Simulation summary

the bond-breaking step MoOF4* → MoF4* + oxygen adatom on molybdenum (110) with a preadsorbed NH density of 10.7 nm⁻² (surface cell area 1.12 nm²) was studied in harmonic transition-state theory on r²SCAN+rVV10//rev-vdW-DF2 (remark: the same calculation in rev-vdW-DF2 missed its lab check on clean surfaces' barriers; the barrier may be too high, as the path starts above the reactants' lowest state; the layer rearranges into a higher form than its reference, and a lower one may exist; no saddle, and the path may rise further; may be too fast, as any rise to the separated fragments isn't counted), where its log10(k1/s⁻¹), forward step, T = 200 °C equals 3.3, its log10(k1/s⁻¹), forward step, T = 300 °C equals 4.9, its log10(k1/s⁻¹), forward step, T = 400 °C equals 6.1 and its log10 of the reactive sticking probability at 300 °C, assuming no blocking by the layer equals 0.0.